{"compound": "amorphous form of InGaZnO4", "system": "O atom (bonded to 2 In and 2 Zn; 3.43 Å from the defect) at interstitial H (charge -1; as H on metal; nearest metals Ga at 1.6 Å, Zn at 1.8 Å, Ga at 2.9 Å, In at 3.0 Å and Ga at 3.2 Å)", "method": "r²SCAN", "remark": "such values missed their lab check; a learned potential made the glass; usually not the lowest form at this charge", "¹⁷O quadrupolar coupling constant C_Q [MHz]": -3.45, "asymmetry parameter of the nuclear quadrupole interaction": 0.89}